DFT results

With r2SCAN+rVV10, we obtain for Li2Pb3ThTe6 [C2/m] a nearest-neighbour bond length d(Li–Te) of 3.05 Å, a nearest-neighbour bond length d(Th–Te) of 3.11 Å and a nearest-neighbour bond length d(Pb–Te) of 3.20 Å.
Calculations on MgSO4 [I41/amd] with r2SCAN yield a nearest-neighbour bond length d(S–O) of 1.48 Å and a nearest-neighbour bond length d(Mg–O) of 2.17 Å.
With r2SCAN, we obtain for Mg3Te4O11 [P-1] a nearest-neighbour bond length d(Te–O) of 1.87 Å and a nearest-neighbour bond length d(Mg–O) of 1.97 Å.
Calculations on Nb2V3B6 [Cmmm] with r2SCAN yield a closest B–B contact distance of 1.71 Å, a nearest-neighbour bond length d(V–B) of 2.29 Å and a nearest-neighbour bond length d(Nb–B) of 2.33 Å.